Compound	Space group	Functional	Result	measured
MoN₃NbTi	P3m1	revTPSS	density of electronic states g(E) within roughly 0.2 eV on either side of the Fermi level 0.441 states/eV per atom	-
orthorhombic SeSn	Pnma	r²SCAN+rVV10	formation energy per atom -0.48 eV/atom	formation enthalpy = -94.1 kJ/mol, or -0.488 eV/atom (298 K)